Simulation summary

[LAK on r2SCAN geometries] amorphous In-Ga oxide (In:Ga = 1:5), Ga atom (bonded to 4 O at 1.84 to 1.92 Å), defect-free, quenched sample 5 (remark: such values missed their lab check; a learned potential made the glass): ⁷¹Ga quadrupole coupling C_Q (eQV_zz/h) = 20.1 MHz
[rev-vdW-DF2] pristine Ni(111), ordered monolayer of the sulfonic acid C4H10O3S (R-SO3H → RSO3* + ½ H2, R = butyl), surface density 3.85 molecules per nm², 1 in each cell (remark: not checked against measurements; uncertain by about 0.2 μB): spin moment change Δm_s of the FM slab on coating = 0.2 μB per molecule
[rev-vdW-DF2] RuCl4* → RuCl3* + Cl* reaction on N(CH3)2-precovered (4.1 N(CH3)2/nm²) RuSi(110) of CsCl type with Ru/Si termination, slab area 0.97 × 10⁻¹⁴ cm² per cell (remark: the saddle has no imaginary mode on a rigid slab; the surface itself rearranges; the layer rearranges into a higher form than its reference, and a lower one may exist): breaking Ru-Cl bond distance at the TS = 3.09 Å, net charge on the adsorbate at the saddle point (Bader partitioning) = -1.31 e, zero-point energy contribution to the forward activation barrier = -0.03 eV
[RPBE + harmonic transition-state theory on rescaled rev-vdW-DF2 geometries and vibrations] inward migration of oxygen at the Al/Ru-terminated (110) surface of RuAl, 1.3 × 10¹⁴ O atoms/cm², from the preferred adsorption site to the preferred site up to 2.15 Å below the surface (remark: not checked against measurements): lg(k/s⁻¹) at 200 °C = -11.7, lg(k/s⁻¹) at 300 °C = -7.3, lg(k/s⁻¹) at 400 °C = -4.1